DFT results

crystal	space group	system	method	remark	result
KNiInF6	No. 74	-	PBE+U	-	E_form -2.73 eV atom⁻¹
CdMnTe2	No. 160	uniaxial [11-20] strain of -2.25%	SevenNet-0+D3(BJ) (machine-learned potential)	not the ground state	cell volume per atom 32.3 A^3/atom
AlB2-type ZrB2	-	-	GGA-PBEsol	-	density of states within about 0.2 eV of the Fermi energy 0.104 states/eV per atom
YScAl2O6	No. 164	-1.2% isotropic strain within the (10-10) plane	GGA-PBEsol	-	energy relative to the unstrained structure 3.178 meV atom⁻¹; mean biaxial stress (tension positive) -3.719 GPa
Cu2CoSnS4	No. 42	-	HSEsol	-	net magnetization 0.00 μB per atom
Sn3SiO8	No. 12	+1% isotropic strain within the (001) plane	GGA-PBEsol	-	hole eff. mass (directional harmonic avg.) 1.472 m₀; energy relative to the unstrained structure 1.915 meV atom⁻¹; mean biaxial stress (tension positive) 3.000 GPa
PdCuSn8	No. 21	uniaxial [100] strain of +2.4%	GGA-PBE	-	cell volume per atom 25.0 A^3/atom
Ga2SbAs	No. 156	ordered, space group P3m1, 12% unlike pairs	PET-OMat-S+D3(BJ) (machine-learned potential)	-	E_form -0.15 eV atom⁻¹
3R-CaGe2	-	-	GGA-PBEsol	-	cell volume per atom 23.5 A^3/atom
Ni4SiGe3	No. 6	-	r²SCAN	-	cell volume per atom 12.9 A^3/atom
cubic perovskite SrZrO3	-	at 5 gigapascals	r2SCAN+SOC	-	calculated min. direct gap 4.176 eV
HfVN2	P-6m2	-	DFT-LDA	-	cell volume per atom 9.7 A^3/atom